First-principles data

Formula, System, Functional, Remark, Result
pristine anatase TiO2(101), "Si atom (bonded to H and 3 C) of intact adsorbed SiHMe3, coverage 0.86 per nm²", PBEsol ΔSCF on r²SCAN+rVV10 geometries, "its lab check passed, but had no case like this", binding energy E_b of the silicon 2p3/2 level with respect to the vacuum level of the surface without adsorbates (calibrated to one measured line) 105.78 eV
adsorbate-free (100) surface of Si0.5Ge0.5 with p(2×2)-ordered tilted dimers, "surface Si atom (bonded to Si and 2 Ge, and to F of the adsorbate; 0.5 Å below the adsorbate-free surface's top heavy atom; one of 2 alike) beside reacted WF6 (split into F5W (on Ge and Si) and F (on Si)), coverage 0.82 per nm²", r²SCAN ΔSCF on r²SCAN+rVV10 geometries, "its lab check passed, but had no case like this; one random arrangement of the alloy; other products may be lower; less sure, as electrons probably drifted into a level that the hole pulls down", binding energy E_b of the silicon 2p3/2 level with respect to the vacuum level of the surface without adsorbates (calibrated to one measured line) 105.24 eV; Si 2p3/2 CLS relative to the substrate component 1.03 eV; final-state component of the Si 2p3/2 CLS (referenced to the substrate line) 0.35 eV